| Formula | Space group | Case | Functional | Distance from the As atom to its nearest neighbour, O (charge +1) [Å] | Displacement of the As atom from the lattice site (charge +1) [Å] | Distance from the As atom to its nearest neighbour, O (charge -1) [Å] | Displacement of the As atom from the lattice site (charge -1) [Å] |
|---|---|---|---|---|---|---|---|
| monoclinic HfO2 | P21/c | As on Hf's site | r2SCAN | 1.82 | 0.26 | 1.82 | 0.39 |
| HZO | P-1 | As(Hf), alloy with an ordered atomic arrangement | r2SCAN | 1.81 | 0.27 | 1.84 | 0.36 |